First-principles data

With PET-OMat-S (machine-learned potential), we obtain for Cd3HgZn2Te6 (P3m1, No. 156) an average volume per atom of 34.1 Å3/atom.

With DFT-r2SCAN, we obtain for Ba2Fe2Rh2BiAs3 (C2, No. 5) an average volume per atom of 22.0 Å3/atom.